DFT results

formula; symmetry; system; functional; remark; result
HfZrO4; Pc; interstitial N, net spin 1 μB at charge +4 and 0 μB at charge +3, in a metastable form at charge +3; r2SCAN; "one charge is never the lowest (negative U); one charge would lose its carrier to a band; such energies were too low in their lab check"; vertical emission energy if radiative (electron capture at charge +4) 2.83 eV
bare Pt(111); -; ordered monolayer of the carboxylic acid C13H23F3O2 (R-COOH → RCOO* + ½ H2, R = 12,12,12-trifluorododecyl), 3.75 molecules per nm², 1 per cell; rev-vdW-DF2; "this kind of calculation missed its lab check; such tilts were far too large"; tilt of the tails from the surface normal 47 degrees
HfO₂ in the tetragonal P42/nmc structure with Sc replacing 6.25% of the cations, charge-balanced by vacancies on 1.56% of the O sites; -; +2% biaxial strain relative to the polar phase's (111) plane, lowest-energy orientation for this phase, one Hf₃₀Sc₂O₆₃ SQS cell; HSE06 on r2SCAN+rVV10 geometries; "the same calculation in r2SCAN+rVV10 missed its lab check; the tetragonal cell is distorted, and is tetragonal only on average"; energy relative to the polar Pca21 film 27.6 meV per formula unit
hydroxylated monoclinic HfO2(001), with 7.6 bridging OH per nm², then modified (OH replaced by Cl: 5.7 per nm²); -; recoil ejection of HfCl from the surface, kick along the outward normal to the group HfCl as a whole with ligands that it shared with its neighbours, which has 4 Hf-O, 1 Hf-Cl and 1 Cl-Hf bonds to the surface and whose Hf lies 2.52 Å below the highest atom, 1.06 nm² cell at 0 K, one trajectory after a recoil of 13.77 eV, the departing fragment being the kicked atoms with any ligands that hung on them, less any that have broken away; r2SCAN molecular dynamics; may be off, as the trajectory didn't conserve energy well; "rise of the departing fragment (at 247.3 fs) 3.50 Å; rise of the departing fragment (at 414.84 fs) 4.00 Å; rise of the departing fragment (at 575.34 fs) 4.50 Å"
wurtzite AlN with Zn on 16.7% of the cation sites and Hf on 16.7% of the cation sites; -; (0001) film at -2% biaxial strain, one quasi-random Al32Zn8Hf8N48 cell, uniform polarization reversal through the layered hexagonal structure; r2SCAN+rVV10; -; "mean travel of the anions relative to the cations 1.247 Å; effective charge of an anion over its travel -2.91 e"
Si vacancy near the interface in a HfO₂/SiO₂/Si₀.₇₅Ge₀.₂₅(001) stack, Si₀.₇₅Ge₀.₂₅ strained to Si; -; 7.3 Å from interface 4 toward the Si₀.₇₅Ge₀.₂₅ bulk, bottom (001) Si₀.₇₅Ge₀.₂₅/SiO₂ boundary, bonds to 1 Ge + 3 Si; TASK; "one site in one model; a nearby site is lower; a lower state of another sort isn't counted; includes a wider rearrangement of the stack; not converged with the cell's size; the same calculation in HSE06 missed its lab check"; "transition level above valence band of Si0.75Ge0.25 (0/-1) 0.12 eV; transition level above valence band of Si0.75Ge0.25 (-1/-2) 0.42 eV"
cubic RuSi; Pm-3m, #221; uniaxial strain εzz, z ⊥ (110), εxx = εyy = εxy = 0; r2SCAN; -; "true tensile stress (at 1.2% tensile strain) 4.76 GPa; true tensile stress (at 3% tensile strain) 11.2 GPa; true tensile stress (at 6% tensile strain) 20.2 GPa"
N_O near the a-Al₂O₃/a-InGa₃Zn₂O₈ interface; -; z = 1.2 Å into a-Al₂O₃ (z = 0 at interface 1), bonding neighbors: 2 Al, 1 Ga; HSE06; "one site in one model; this method missed its lab check"; "transition level above valence band of amorphous InGa3Zn2O8 (0/-1) 1.99 eV; transition level below conduction band of amorphous InGa3Zn2O8 (0/-1) 0.87 eV; transition level above valence band of amorphous Al2O3 (0/-1) 1.71 eV; transition level below conduction band of amorphous Al2O3 (0/-1) 3.73 eV"